Simulation summary

[ωB97M-V/C-PCM//B3LYP-D4] HF2⁻-mediated Sc–N bond scission in the ScN model cluster Sc(OH)2(H2O)-NHSc(OH)2(H2O) in water, extra explicit waters: 3, etchant: 1 M, path: new group binds to the metal first (remark: this method missed its lab check; the metal has fewer neighbors than in many solids, so may react far more easily than its film; the metal may hold too few waters; ωB97M-V's barriers on metals are below measured ones; forms with a further bridge, which can be much lower, were left out): log10 of the Eyring rate constant per bond (s⁻¹) at 25 °C and 1 M etchant = 3.6
[r2SCAN-D4/SMD//B3LYP-D4] the aqueous oxidation of the Ge-Si bond of Ge(OH)3-SiH3 (a cluster model of SiGe) by peracetic acid, 3 further explicit waters, etchant at 1 mol/L, multistep oxidation (remark: this method missed its lab check; the change with temperature is unreliable; ωB97M-V's barriers for Ge and SiGe are far above those from measured etch rates): log10 of the Eyring rate constant per bond (s⁻¹) at 80 °C and 1 M etchant = 3.9